With r2SCAN+rVV10, we obtain for a sheet of In2SeS a calculated smallest direct gap of 2.211 eV.

With GGA-PBEsol, we obtain for Ti6GeSb (C2/m) (2 + 2 superlattice) a density of states within about 0.4 eV of the Fermi level of 1.027 states/eV per atom.